Calculated properties

At the r2SCAN level, the Ba2Si3O8(102) surface [P2_1] (2 Ba termination above 2 O and 2 O, from the bulk band edges) shows an EA of -0.90 eV.
According to r2SCAN, the CuHPO4(10-11) surface [R-3] (Cu termination above HO4, from the bulk band edges) has an EA of 5.85 eV.
At the r2SCAN+rVV10 level, the Rb3Sb2Br9(10-10) surface [P-3m1] (RbBr termination above 2 Br, from the bulk band edges) shows an EA of 3.42 eV.
At the HSE06 level, the (0001) surface of Na2Nb2(P2O7)3 [P63/m] (ending in half a plane of Na over Nb, from the bulk band edges) shows an EA of 3.58 eV.
According to HSE06, the (101) surface of magnesium cadmium zinc sulfide (Mg2CdZnS4) [I-42m] (a half-occupied layer of S termination above Cd, from the bulk band edges) has an EA of 3.02 eV.
According to HSE06, the Ge3N4(310) surface [I-43d] (2 Ge termination above N, from the bulk band edges) has an EA of 3.29 eV.
At the HSE06 level, the (010) surface of Fe2O3 [Pna21] (ending in O over half a plane of O and Fe, from the bulk band edges) shows an EA of 4.58 eV. In the lab, Fe2O3 (α, R-3c) shows an electron affinity of 4.5 eV.
According to HSE06, the (100) surface of barium calcium gallium oxide (BaCaGa4O8) [Imm2] (O termination above Ga2O2, from the bulk band edges) has an EA of 2.82 eV.
At the HSE06 level, the (011) surface of Ag2W2O7 [P-1] (ending in Ag over O, from the bulk band edges) shows an EA of 3.39 eV.
According to r2SCAN, the (112) surface of Li4PbO4 [Cmcm] (ending in Li over 2 O, from the bulk band edges) has an EA of 4.23 eV.
According to HSE06, the (100) surface of Ti3SnO8 [P2] (ending in 2 O over TiSn, from the bulk band edges) has an EA of 5.02 eV.
At the r2SCAN+rVV10 level, the Cd4Te3S(010) surface [Pmm2] (CdTe termination above CdTe and CdS, from the bulk band edges) shows an EA of 4.49 eV.